Calculated properties

Q: What does HSE06 give for WAg5 [No. 155] (remark: doubtful: it includes the strain energy of another functional's geometry)?
A: The formation energy per atom is 0.7 eV atom⁻¹.

Q: What does rev-vdW-DF2 give for Zr4O [No. 221]?
A: The formation energy per atom is -1.2 eV atom⁻¹.

Task: estimate the r2SCAN result for Zr3TiP2Se4 [No. 6] (remark: doubtful: it includes the strain energy of another functional's geometry).
Answer: formation energy per atom -1.5 eV atom⁻¹

Q: What does AM05 give for LiHg2TlSe4 [I-42m] (remark: doubtful: it includes the strain energy of another functional's geometry)?
A: The formation energy per atom is -0.4 eV atom⁻¹.

Task: estimate the BEEF-vdW result for Hf2TiNbGe2 [No. 115] (remark: doubtful: it includes the strain energy of another functional's geometry).
Answer: formation energy per atom -0.6 eV atom⁻¹

Task: estimate the BEEF-vdW result for Al2PSb [No. 166].
Answer: formation energy per atom -0.1 eV atom⁻¹

Task: estimate the OFR2 result for Ca8N4Se [No. 216] (remark: doubtful: it includes the strain energy of another functional's geometry).
Answer: formation energy per atom -1.0 eV atom⁻¹

Q: What does PET-MAD-S 1.6 (machine-learned potential) give for BaMg2S3 [P-3m1]?
A: The formation energy per atom is -1.8 eV atom⁻¹.

Q: What does LDA give for Zr4CdSiC2 [No. 187] (remark: doubtful: it includes the strain energy of another functional's geometry)?
A: The formation energy per atom is -0.7 eV atom⁻¹.

Task: estimate the GAM result for RhPt3Zn4 [P4/mmm].
Answer: formation energy per atom -0.6 eV atom⁻¹

Task: estimate the PET-OMat-S (machine-learned potential) result for Hf4RuAl [No. 97].
Answer: formation energy per atom -0.3 eV atom⁻¹

Task: estimate the PBEsol result for GeSi4C4Sn [No. 156].
Answer: formation energy per atom 0.2 eV atom⁻¹

Q: What does HSE06+D3(BJ) give for AgAs2F12 [P-1]?
A: The formation energy per atom is -1.9 eV atom⁻¹.

Task: estimate the r2SCAN result for NiCrF6 [No. 148] (remark: not the ground state).
Answer: formation energy per atom -2.6 eV atom⁻¹

Task: estimate the PET-OMat-S+D3(BJ) (machine-learned potential) result for Al3B2As5 [No. 44].
Answer: formation energy per atom -0.1 eV atom⁻¹

Task: estimate the MACE-MPA-0 (machine-learned potential) result for Mg4BeSe2Te3 [No. 44].
Answer: formation energy per atom -0.9 eV atom⁻¹

Task: estimate the optPBE-vdW result for TiTa2V3N6 [P3m1].
Answer: formation energy per atom -1.3 eV atom⁻¹

Q: What does MS0 give for SrMgAg2Ga2 [No. 164]?
A: The formation energy per atom is -0.4 eV atom⁻¹.

Task: estimate the MS1 result for CaTi2Au3 [No. 123] (remark: doubtful: it includes the strain energy of another functional's geometry).
Answer: formation energy per atom -0.6 eV atom⁻¹

Q: What does HSE06 give for HgZnSe2 [No. 31] (remark: doubtful: it includes the strain energy of another functional's geometry)?
A: The formation energy per atom is -0.6 eV atom⁻¹.

Q: What does AM05 give for Pt6AuMn [No. 225] (remark: not the ground state; doubtful: it includes the strain energy of another functional's geometry)?
A: The formation energy per atom is -0.1 eV atom⁻¹.

Q: What does r2SCAN give for In6P2As3Sb [No. 156]?
A: The formation energy per atom is -0.3 eV atom⁻¹.

Task: estimate the optB86b-vdW result for Al3PAs2 [No. 44].
Answer: formation energy per atom -0.5 eV atom⁻¹

Task: estimate the PET-MAD-S 1.6 (machine-learned potential) result for ScRhPtSn [No. 119].
Answer: formation energy per atom -0.9 eV atom⁻¹